Computed values

| formula | space group | system | functional | Seebeck coefficient at 900 K and a hole concentration of 10¹⁹ cm⁻³ in the constant relaxation time approximation [μV K⁻¹] | m*_cond (10¹⁹ holes/cm³, 900 K) [m0] | hole Fermi-surface complexity factor (carrier density 10¹⁹ cm⁻³, T = 900 K) | peak thermoelectric power factor (PF) for holes at 900 K with a constant relaxation time of 10 fs [μW/(cm K²)] | doping-optimized p-type power factor along the most favorable axis at 900 K for a 10 fs scattering time [μW/(cm K²)] | thermoelectric power factor (PF) anisotropy ratio, best/worst axis, with hole doping optimised for the best axis (T = 900 K) |
|---|---|---|---|---|---|---|---|---|---|
| sodium lanthanum antimonide Na₆LaSb₃ | R3̄m, no. 166 | temperature: 900, bands: hse06, doping: 19 | Boltzmann transport at a constant relaxation time (r²SCAN's bands fitted to HSE06's, with spin-orbit coupling) | 454 | 0.83 | 1.8 | 30.5 | 40.1 | 3.4 |
| ordered Sn₀.₅Ge₀.₅Te₀.₅Se₀.₅ | P2₁/m, no. 11 | temperature: 900, bands: hse06, doping: 19 | Boltzmann transport at a constant relaxation time (r²SCAN's bands fitted to HSE06's, with spin-orbit coupling) | 272 | 0.37 | 1.9 | 34.9 | 52.7 | 4.0 |
| rubidium tin antimonide RbSn₃Sb₃ | Pnma, no. 62 | temperature: 900, bands: hse06, doping: 19 | Boltzmann transport at a constant relaxation time (r²SCAN's bands fitted to HSE06's, with spin-orbit coupling) | 429 | 1.10 | 1.0 | 19.9 | 49.8 | 34.0 |
| sodium zinc aluminum telluride NaZn₂AlTe₄ | I4̄2m, no. 121 | temperature: 900, bands: hse06, doping: 19 | Boltzmann transport at a constant relaxation time (r²SCAN's bands fitted to HSE06's, with spin-orbit coupling) | 466 | 1.00 | 1.4 | 27.9 | 28.6 | 1.0 |